1. Ca2LaAgF8 (I4/mmm): r2SCAN+rVV10 mean atomic volume 14 Å³ per atom
2. Al₃Pt₄Sc₂(101) (Cmce, no. 64): r2SCAN meta-GGA E_vac − EF 4.5 eV
3. Pr2Ni (C2/m), spin-orbit: if heavy: r2SCAN meta-GGA line resistivity at 8 nm linewidth and 300 K (square cross-section, r2SCAN with any spin-orbit coupling correction) 153.4 micro-ohm cm
4. monoclinic zinc molybdate: rev-vdW-DF2 formation energy -1.9 eV atom⁻¹ [lab value: ZnMoO4 (P-1): formation enthalpy = -1139.7 kJ/mol, or -1.9687 eV/atom]
5. SrMg3SnN4 (Cm): Kwant, on bands from HSE06 with spin-orbit coupling (remark: or less) peak forward tunneling current density -6 log₁₀ of A/cm²
6. V3GeN (Cmcm): Meep, on r2SCAN 365 nm extinction ratio as a wire-grid polarizer 27.2 dB, wire grid polarizer transmission (365 nm) 65 %
7. silicon monosulfide(210) (Pnma, no. 62): r2SCAN+rVV10 γ_surf 0.2 J m⁻²
8. VMgCuO₄(010) (Cmcm, no. 63): r2SCAN meta-GGA E_vac − E_VBM 5.9 eV